DFT results

DFT-HSE06 run on tetragonal Ni6InAs [No. 123] finished: largest absolute integrated magnetization in any Ni atomic sphere = 0.82 μB
r²SCAN+U+rVV10 run on monoclinic RbFeInCl6 [No. 5] finished: mean Fe spin moment together with the spin it induces in its surroundings = 4 μB
DFT-r2SCAN run on monoclinic Nd5Ir2 [No. 15] finished: elastic modulus c44 = 29.9 GPa, elastic modulus c55 = 23.7 GPa, elastic modulus c66 = 9.5 GPa, elastic modulus c15 = 2.0 GPa, elastic modulus c25 = -3.5 GPa, elastic modulus c35 = -1.4 GPa
DFT-r2SCAN run on trigonal Au4In3Sb3 [No. 156] finished: shear elastic modulus = 12.0 GPa, E = 34.2 GPa, transverse contraction ratio = 0.43, calculated density = 10.3 g/cm^3, B = 78.2 GPa, universal elastic anisotropy index = 2.3
DFT-HSE06 run on orthorhombic Sc2OSe2 [No. 72] finished: calculated band gap Eg = 0.6 eV
DFT-r2SCAN run on tetragonal Ca5Cu2Ag [No. 140] finished: interband ε2 at 0.5 eV = 68, interband ε2 at 0.75 eV = 56, interband ε2 at 1 eV = 37, interband ε2 at 1.25 eV = 23, interband ε2 at 1.5 eV = 14, interband ε2 at 2 eV = 6.7
DFT-HSE06 run on tetragonal PtCrTiO6 [No. 102] finished: calculated direct band gap = 1.28 eV
DFT-r2SCAN run on hexagonal La3MnWO6S3 [No. 176] finished: average Bader volume of La = 18.1 Å3, average Bader volume of Mn = 9.1 Å3, average Bader volume of W = 9.2 Å3, average Bader volume of O = 12.4 Å3, average Bader volume of S = 22.8 Å3
DFT-r2SCAN run on Rb2ThO3 [C2/m] finished: formation energy from the elements = -2.7 eV/atom
r²SCAN+rVV10 shifted to the HSE06 gap run on Sr2InS4 [P-1] finished: principal refractive index at 589 nm (27° from b) = 2.28, refractive index at 589 nm in a direction 27° from the a axis = 2.33, refractive index n for 589 nm light polarised at 27° to the c axis = 2.34
r²SCAN+rVV10 run on KSrInAs2 [C2/m] finished: formation energy from the elements = -0.8 eV/atom
DFT-r2SCAN run on Ti3Ni2Si3 [Cmcm] finished: EFG Vzz (Ni) = 1.59 ×10²¹ V/m², Ni quadrupolar asymmetry parameter ηQ = 0.35, modulus of the nickel nuclear quadrupole coupling e²Qq/h = 6.23 MHz, highest Ni NQR frequency = 3.18 MHz
DFT-r2SCAN run on orthorhombic Y3Mg2Pt3In [No. 38] finished: σ_abs/V for a small spherical nanoparticle in water at λ = 400–700 nm = 21 μm²/μm³, σ_abs/V for a small spherical nanoparticle in water at λ = 700–1350 nm = 6.8 μm²/μm³
r²SCAN+rVV10 run on rhombohedral NbBS [No. 166] finished: bulk modulus = 83 GPa
r²SCAN+rVV10 run on monoclinic Na2Sn3Br8 [No. 12] finished: electron effective mass for density of states calculations = 0.60 m0, conduction band effective density of states Nc at 300 K = 1.2e+19 cm^-3, gap to the next-higher conduction band = 0.50 eV, hole mass = 2.4 m0, m*_DOS,h = 4.0 m0, effective valence band density of states (300 K) = 2e+20 cm^-3
DFT-HSE06 run on hexagonal GdHI2 [No. 194] finished: calculated band gap Eg = 3.7 eV
r²SCAN+rVV10 shifted to the HSE06 gap run on tetragonal Ca8AuSb5 [No. 82] finished: real part of the refractive index at 589 nm with the electric field perpendicular to c = 3.86, refractive index along the c axis at 589 nm = 3.30
DFT-r2SCAN run on orthorhombic YZr2RhPt2Zn3 [No. 38] finished: σ_abs/V for a small spherical nanoparticle in water at λ = 400–700 nm = 15 μm²/μm³, σ_abs/V for a small spherical nanoparticle in water at λ = 700–1350 nm = 6.4 μm²/μm³
DFT-r2SCAN run on Sc3HfTi2N6 [C2/m] finished: elastic modulus c44 = 190 GPa, elastic modulus c55 = 188 GPa, elastic modulus c66 = 186 GPa, elastic modulus c15 = -7.2 GPa, elastic modulus c25 = 6.2 GPa, elastic modulus c35 = 0.9 GPa
DFT-r2SCAN run on rhombohedral Pt2CuGa3 [No. 167] finished: modulus of the gallium nuclear quadrupole coupling e²Qq/h = 30.9 MHz, highest Ga NQR frequency = 15.5 MHz
DFT-r2SCAN run on tetragonal TaRuRh2 [No. 123] finished: ⟨q_Bader⟩(Ta) = 1.54 e, ⟨q_Bader⟩(Ru) = -0.37 e, ⟨q_Bader⟩(Rh) = -0.58 e
DFT-r2SCAN run on monoclinic CaYCuSe3 [No. 11] finished: hole eff. mass (b direction) = 0.38 m0, mh* (20° from a*) = 12 m0, hole band mass in a direction inclined at 20° to [001] = 37 m0
DFT-HSE06 run on orthorhombic CoPdPt2O6 [No. 65] finished: largest absolute integrated magnetization in any Co atomic sphere = 2.68 μB
DFT-HSE06 run on triclinic Y6PtI10 [No. 2] finished: calculated direct band gap = 1.22 eV, calculated Eg^SOC = 1.05 eV, calculated smallest direct gap including spin–orbit coupling (SOC) = 1.13 eV
DFT-r2SCAN run on rhombohedral Sc4Pt2Ag [No. 166] finished: ⟨q_Bader⟩(Sc) = 1.57 e, ⟨q_Bader⟩(Pt) = -2.64 e, ⟨q_Bader⟩(Ag) = -1.01 e
DFT-r2SCAN run on monoclinic La5Ni4 [No. 12] finished: unscreened Drude plasma energy = 2.74 eV, lowest principal unscreened plasma frequency = 2.38 eV, energy of the lowest plasmon mode = 11.08 eV, −Re(ε)/Im(ε) at a wavelength of 633 nm = 0.32, percentage of solar radiation absorbed by an opaque slab = 37 %, VLT (10 nm film) = 24 %
DFT-HSE06 run on tetragonal PaAmO4 [No. 123] finished: calculated band gap Eg = 2.3 eV
r²SCAN+rVV10 run on monoclinic La3Y2ScTe6 [No. 12] finished: interband ε2 at 3 eV = 2.3, interband ε2 at 5 eV = 9.8
DFT-r2SCAN run on tetragonal MoCu4 [No. 139] finished: reflectance at 450 nm = 56 %, reflectance at 550 nm = 63 %, reflectance at 633 nm = 68 %, reflectance at 650 nm = 67 %
r²SCAN+U run on monoclinic CaNbWO6 [No. 7] finished: electron effective mass for density of states calculations = 5.0 m0, conduction band effective density of states Nc at 300 K = 2.8e+20 cm^-3, separation between the lowest conduction band and the next one of the same spin = 0.17 eV, hole mass = 2.0 m0, m*_DOS,h = 3.6 m0, effective valence band density of states (300 K) = 1.7e+20 cm^-3
DFT-r2SCAN run on monoclinic Sr3Zn2In4 [No. 12] finished: elastic modulus c44 = 31.4 GPa, elastic modulus c55 = 19.1 GPa, elastic modulus c66 = 32.2 GPa, elastic modulus c15 = -3.4 GPa, elastic modulus c25 = -0.6 GPa, elastic modulus c35 = -10.1 GPa
r²SCAN+U run on Ca2MnAsO6 [P21/m] finished: splitting between the top valence band and the next same-spin band = 0.00 eV